Computed values

acetic acid adsorbed on fluorinated bixbyite Y2O3(111), with 9.3 F per nm², molecular adsorption, coverage 0.52 nm⁻² by r²SCAN+rVV10 (remark: one of several forms of this termination; at best metastable, as a reacted form is lower in r2SCAN+rVV10) => shortest bond from adsorbate O to surface Y 2.37 Å, shortest hydrogen bond (O-H···F, from the adsorbate's H to the acceptor) 1.51 Å, largest change in C-O bond length on adsorption -0.046 Å, largest change in O-H bond length on adsorption 0.042 Å, largest change in C-C bond length on adsorption -0.005 Å